Simulation summary

formula; symmetry; case; theory; remark; result
C; Fd-3m; Au on C's site, charge +2, spin 1/2, about C3v symmetry, nucleus: C with 4 C at 1.52 to 1.55 Å, 2.25 Å from the atom with the most spin, mean of 3 alike; HSE06; -; "isotropic ¹³C hyperfine coupling a 32.4 MHz; axial ¹³C hyperfine coupling b (A∥ = a + 2b) 4.90 MHz; net spin on the atom (in its Voronoi cell) 0.037 electrons; net s spin on the atom (in its PAW sphere) 0.005 electrons; net p spin on the atom (in its PAW sphere) 0.023 electrons"
4H-SiC; P63mc; Mg on Si's site next to Mg on Si's site, 4H polytype, charge 0, spin 2, on the hexagonal site of Si and the quasi-cubic site of Si, about C1 symmetry, nucleus: C with 3 Si at 1.82 to 1.84 Å and 1 Mg at 2.08 Å, 3.21 Å from the atom with the most spin; DD-PBE0 on HSE06 geometries; "a state with opposed spins is lower; the ground state is unsure"; "isotropic ¹³C hyperfine coupling a 6.23 MHz; axial ¹³C hyperfine coupling b (A∥ = a + 2b) 4.78 MHz; net spin on the atom (in its Voronoi cell) 0.205 electrons"